Simulation summary

Formula  System  Theory  Remark  Result
Cu(111) (clean surface)  reaction Hf(NEtMe)4 → C12H31HfN4* + H* (by C-H scission; Hf(NEtMe)4 = tetrakis(ethylmethylamido)hafnium), 1.48 nm² of surface per supercell  rev-vdW-DF2//r²SCAN+rVV10  not checked against measurements  adsorbed-product state energy with respect to the isolated reactants -1.05 eV
polar orthorhombic (Pca21) HfO2 with Mg on 3.12% of the cation sites and compensating vacancies on 1.56% of the O sites  stress-free, one quasi-random Hf31MgO63 cell  r²SCAN+rVV10  -  effective coordination number of magnesium 5.6; mean bond distance of Mg to its bonded neighbours 2.105 Å; effective coordination number of hafnium 6.7; mean bond distance of Hf to its bonded neighbours 2.128 Å; effective coordination number of oxygen 3.4; mean bond distance of O to its bonded neighbours 2.127 Å